DFT results

compound, symmetry, method, shear modulus [GPa], E [GPa], Poisson ratio (ν), volumetric mass density [g cm⁻³], incompressibility K [GPa], universal elastic anisotropy index
BaSb2S4, P21/c, r²SCAN+rVV10, 17.6, 44.9, 0.28, 4.55, 33.2, 0.18
BaPt2Al9, No. 141, r²SCAN, 52.4, 132, 0.26, 6.02, 90.1, 0.57